First-principles data

Task: estimate the hybrid DFT (HSE06) result for perovskite YTiO₃.
Answer: isotropic modulus of rigidity 74.6 GPa, polycrystalline Young's modulus E 198 GPa, isotropic Poisson ratio ν 0.326, elastic modulus C11 312 GPa, elastic modulus C12 163 GPa and elastic modulus C13 163 GPa